{"compound": "α-AlF3 (01-12) surface with one additional AlF3 unit on it", "system": "added Al atom (originally bonded to 5 F) carrying 2 PMe3, lateral cell area of 1.92 nm²", "method": "r2SCAN+rVV10", "remark": "a state may be metastable", "Bader charge of the Al atom [e]": 2.51, "net Bader charge of all ligands [e]": 0.25, "outward displacement of the Al atom [Å]": 0.74, "shortest aluminum–surface bond length [Å]": 1.81, "number of bonds still linking the Al atom to the surface": 2}
{"compound": "bare α-Al2O3(0001)", "system": "top Al atom (originally bonded to 3 O) carrying 2 hfac (the surface has 2 H on its O atoms), 1.37 nm² cell", "method": "r2SCAN+rVV10", "remark": "crowded by its periodic images", "Bader charge of the Al atom [e]": 2.60, "net Bader charge of all ligands [e]": -1.90, "outward displacement of the Al atom [Å]": 0.62, "shortest aluminum–surface bond length [Å]": 1.72, "number of bonds still linking the Al atom to the surface": 3}